When monoclinic AgSnMnTe₃ (100) (P2₁/m) (15.1 Å thick film) is calculated with HSE06 hybrid DFT, the work function is 4.80 eV.